Calculated properties

r²SCAN+rVV10 run on TlAlThS4 (P2_1/m, no. 11) finished: theoretical direct band gap with SOC = 2.64 eV
r²SCAN run on MgAg6Al2 (C2/c) finished: electric field gradient (EFG) Vzz at magnesium nuclei = -0.15 ×10²¹ V/m², (Vxx − Vyy)/Vzz at the Mg site = 0.21, magnitude of e²qQ/h at the Mg site = 0.710 MHz, highest-frequency Mg NQR line = 0.211 MHz, electric field gradient (EFG) Vzz at aluminum nuclei = -0.46 ×10²¹ V/m², (Vxx − Vyy)/Vzz at the Al site = 0.47
r²SCAN+rVV10 run on CdInBr2F (P2_1/m, no. 11) finished: in-plane electron effective mass = 0.33 mₑ, electron DOS effective mass = 0.69 mₑ, effective density of states at the conduction band edge at 300 K = 1.4e+19 per cm³, E_CB2 − E_CB1 = 0.65 eV, hole mass = 1.7 mₑ, hole effective mass parallel to the layers = 1.4 mₑ
r²SCAN+rVV10 run on nickel thiophosphate (R-3, no. 148) finished: mean Bader charge on nickel atoms = 0.85 e, mean Bader charge on phosphorus atoms = 1.19 e, mean Bader charge on sulfur atoms = -0.68 e